DFT results

According to RPBE, Ca at the Σ5 (001) twist grain boundary in bcc Mo (one solute atom per 0.99 nm²) (remark: the same calculation in r2SCAN missed its lab check) has a solute binding energy at the most stable site relative to a substitutional site in bulk Mo, negative if bound of -1.03 eV.